Calculated properties

vanadium disilicide (VSi2) (space group P6222, #180), free-standing [0001] NW (diameter 0.82 nm), 27 atoms/cell, cell formula V9Si18, competing magnetic solution, m_max = 0.58 μ_B, Σm_i = 0.01 μ_B | PBEsol on rescaled r2SCAN geometries (remark: not checked against measurements; another spin state competes) | ballistic conductance per cross-sectional area (300 K, current along the wire): 0.203 ×10¹⁵ S/m²
reaction Sc(Me-amd)Cp2(g) + 27/5 Al(CH3CH(CH2)CH3)3(g) → Al3Sc(s) + 12/5 AlCp(g) + 81/5 CH3C(CH2)CH3(g) + 2 HCN(g) + 53/5 H2(g), Me-amd: N,N'-dimethylacetamidinate | CCSD(T) with measured sublimation enthalpies and rev-vdW-DF2's formation energy of the solid | reaction enthalpy at 298 K: 17.76 eV